DFT results

rhombohedral Ba₄CeIr₂O₁₂ (R3̄m) by DFT-r2SCAN => B0 108 GPa